Si(100)-(2×1):Br with Br–Si–Si–Br dimers, surface Si atom (bonded to Br and 3 Si; 2.1 Å below the surface's top heavy atom; one of 8 alike) by r²SCAN ΔSCF on r²SCAN+rVV10 geometries (remark: its lab check passed, but had no case like this) => vacuum-referenced Si 2p3/2 core-level binding energy calibrated against one experimental peak 105.45 eV, Si 2p3/2 CLS relative to the substrate component 0.76 eV, initial-state contribution to the substrate-referenced silicon 2p3/2 binding-energy shift 0.60 eV, Si 2p3/2 core-level shift from the substrate line (final-state part only) 0.16 eV